Q: What does r2SCAN give for a Zn atom (bonded to 4 O; 2.37 Å from the defect) at interstitial H (charge -1; as H on metal; nearest metals Zn at 1.7 Å, Zn at 2.0 Å, Zn at 2.4 Å, Zn at 2.5 Å and Zn at 2.9 Å) in amorphous Ga-Zn mixed oxide with a molar Ga-to-Zn ratio of 1:5 (remark: such values missed their lab check; a learned potential made the glass; usually not the lowest form at this charge; the sign means little, as η is near 1)?
A: The QCC C_Q for Zn-67 is 22.6 MHz and the η_Q is 0.97.

Q: What does LAK on r²SCAN geometries give for a Zn atom (bonded to 5 O; to 4 O without the defect; 2.68 Å from the defect) at interstitial H (charge -1; as a hydroxyl; nearest metals In at 2.7 Å, Zn at 2.7 Å, Zn at 2.7 Å, Ga at 2.9 Å and Zn at 3.0 Å) in amorphous 2:1:2 indium-gallium-zinc oxide (remark: such values missed their lab check; a learned potential made the glass; metals trap two of the electrons, and in HSE06 such forms are almost never as stable as charge +1; includes a lasting rearrangement of the glass)?
A: The QCC C_Q for Zn-67 is 27.9 MHz.

Task: estimate the r²SCAN with semicore states result for a Zn atom (bonded to 5 O at 1.92 to 2.32 Å) in amorphous 3:2:1 indium-gallium-zinc oxide (pristine structure from quench run 4) (remark: such values missed their lab check; a learned potential made the glass).
Answer: QCC C_Q for Zn-67 -11.2 MHz

Q: What does r2SCAN give for a Zn atom (bonded to 4 O; 3.64 Å from the defect) at interstitial H (charge +1; as a hydroxyl; nearest metals Zn at 2.3 Å, Zn at 2.5 Å, In at 2.6 Å, In at 2.9 Å and Zn at 2.9 Å) in amorphous In-Zn mixed oxide with a molar In-to-Zn ratio of 1:3 (remark: such values missed their lab check; a learned potential made the glass; includes a lasting rearrangement of the glass)?
A: The QCC C_Q for Zn-67 is 16.9 MHz and the η_Q is 0.73.

Q: What does LAK on r²SCAN geometries give for a Zn atom (bonded to 4 O; 3.18 Å from the defect) at interstitial H (charge -1; as H on metal; nearest metals In at 1.9 Å, In at 2.0 Å, Ga at 2.7 Å, In at 3.1 Å and Zn at 3.2 Å) in amorphous 2:3:1 indium-gallium-zinc oxide (remark: such values missed their lab check; a learned potential made the glass; usually not the lowest form at this charge; includes a lasting rearrangement of the glass)?
A: The QCC C_Q for Zn-67 is 20.4 MHz.

Q: What does LAK on r²SCAN geometries give for a Zn atom (bonded to 4 O; 3.79 Å from the defect) at interstitial H (charge -1; as a hydroxyl; nearest metals Zn at 2.4 Å, Zn at 2.4 Å, Zn at 2.7 Å, Zn at 2.9 Å and Ga at 3.3 Å) in amorphous Ga-Zn mixed oxide with a molar Ga-to-Zn ratio of 1:2 (remark: such values missed their lab check; a learned potential made the glass; metals trap two of the electrons, and in HSE06 such forms are almost never as stable as charge +1; includes a lasting rearrangement of the glass)?
A: The QCC C_Q for Zn-67 is 34.0 MHz.

Task: estimate the LAK on r²SCAN geometries result for a Zn atom (bonded to 3 O; to 4 O without the defect; 1.75 Å from the defect) at an O vacancy (charge 0; the missing O was bonded to 2 Ga and 1 Zn; nearest metals Ga at 1.6 Å, Zn at 1.8 Å, Ga at 2.3 Å, Ga at 2.5 Å and Zn at 3.4 Å) in amorphous Ga-Zn oxide (Ga:Zn = 2:1) (remark: such values missed their lab check; a learned potential made the glass).
Answer: QCC C_Q for Zn-67 11.3 MHz

Task: estimate the LAK on r²SCAN geometries result for a Zn atom (neighbours O at 1.96, 2.00 and 2.01 Å; H at 1.60 Å; nearest metal Zn at 2.73 Å; 1.6 Å from the defect) at an O vacancy holding one H (charge -1; as H on metal; the missing O was bonded to 1 Ga and 2 Zn; nearest metals Zn at 1.6 Å, Ga at 1.7 Å, Zn at 2.1 Å, Zn at 3.2 Å and Ga at 3.3 Å) in amorphous 1:1:2 indium-gallium-zinc oxide (remark: such values missed their lab check; a learned potential made the glass; it may ionize in a larger cell; metals trap two of the electrons, and in HSE06 such forms are almost never as stable as charge +1).
Answer: QCC C_Q for Zn-67 -19.8 MHz and η_Q 0.65